Formula  System  Theory  Remark  Result
aqueous cleavage of the Si-N bond of Si(OPO(OH)2)(OH)2-NHSiH3 (a cluster model of nitride in phosphoric acid) by HF  3 additional explicit H₂O, etchant at 1 mol L⁻¹, associative reaction path  ωB97M-V/C-PCM//B3LYP-D4  this method missed its lab check; ωB97M-V's Si-N barriers are far below those from measured etch rates  overall free-energy barrier ΔG‡ (25 °C, largest climb from the reactants or any earlier minimum) 15.3 kJ mol⁻¹; base-10 logarithm of the per-bond Eyring rate in s⁻¹ at 25 °C and an etchant concentration of 1 mol L⁻¹ 10.1
the aqueous oxidation of the Si-Si bond of Si(SiH3)(NH2)(OH)-SiH3 (a cluster model of silicon with nitrogen) by H2O2  3 further explicit waters, etchant at 1 mol/L, multistep oxidation  ωB97M-V/C-PCM//B3LYP-D4  this method missed its lab check  overall free-energy barrier ΔG‡ (25 °C, largest climb from the reactants or any earlier minimum) 68.6 kJ mol⁻¹; base-10 logarithm of the per-bond Eyring rate in s⁻¹ at 25 °C and an etchant concentration of 1 mol L⁻¹ 0.8
wet-etch step in which HCl in water breaks the Si-O bond of the SiO₂ cluster model Si(OH)₂F-OSiH₃  3 further explicit waters, etchant at 1 mol/L, its parts already together, a second alternative to the lowest path found, associative path  DLPNO-CCSD(T)/CBS//B3LYP-D4 plus ωB97M-V/SMD solvation  this method missed its lab check  overall free-energy barrier ΔG‡ (25 °C, largest climb from the reactants or any earlier minimum) 95.9 kJ mol⁻¹
the aqueous cleavage of the Si-C bond of Si(OH)3-CH3 (a cluster model of a low-k organosilicate) by F⁻ with NH4⁺  3 further explicit waters, etchant at 1 mol/L, its parts already together, an alternative to the lowest path found, dissociative path  PBE0-D3(BJ)/SMD//B3LYP-D4  this method missed its lab check; rough, as a constrained structure stands in for a saddle  overall free-energy barrier ΔG‡ (25 °C, largest climb from the reactants or any earlier minimum) 187.2 kJ mol⁻¹